We ran HSE on missing O atom with 2 F atoms added, near the boundary of amorphous SiO2 on amorphous InGaZnO4 (3.1 Å into the a-InGaZnO4 from interface 2) (remark: one site in one model; not checked against measurements) and found that its binding energy (positive if bound) relative to 2 free F atoms (charge 0 before and after) is 9.04 eV and its binding energy (positive if bound) relative to 2 free F atoms (Fermi level at the CBM of amorphous InGaZnO4) is 9.04 eV.
We ran HSE on missing O atom with 2 F atoms added, near the boundary of amorphous HfO2 on amorphous InGaZnO4 (0.0 Å into the a-HfO2 from interface 1) (remark: one site in one model; includes a wider rearrangement of the stack; not checked against measurements) and found that its binding energy (positive if bound) relative to 2 free F atoms (charge +1 before and after) is 7.98 eV and its binding energy (positive if bound) relative to 2 free F atoms (charge 0 before and after) is 9.22 eV.
When missing O atom with 2 F atoms added, near the boundary of amorphous HfO2 on amorphous InGa3Zn2O8 (0.1 Å into the a-HfO2 from interface 2) is calculated with HISS (remark: one site in one model; not checked against measurements), the binding energy (positive if bound) relative to 2 free F atoms (charge 0 before and after) is 10.20 eV.
We ran HSE on missing O atom with 2 F atoms added, near the boundary of amorphous Al2O3 on amorphous InGaZnO4 (2.4 Å into the a-InGaZnO4 from interface 1) (remark: one site in one model; not checked against measurements) and found that its binding energy (positive if bound) relative to 2 free F atoms (charge 0 before and after) is 9.95 eV.
We ran HSE on missing O atom with 2 F atoms added, near the boundary of amorphous Al2O3 on amorphous InGaZn4O7 (5.2 Å into the a-Al2O3 from interface 1) (remark: one site in one model; includes a wider rearrangement of the stack; not checked against measurements) and found that its binding energy (positive if bound) relative to 2 free F atoms (charge 0 before and after) is 11.71 eV.
When a near-interface O vacancy with 2 incorporated F atoms in an amorphous Al2O3/bixbyite In2O3(001) stack (5.2 Å into the a-Al2O3 from interface 1) is calculated with HSE (remark: one site in one model; the defect moves or rebonds away from this site; not checked against measurements), the binding energy (positive if bound) relative to 2 free F atoms (Fermi level at the CBM of bixbyite In2O3) is 10.20 eV.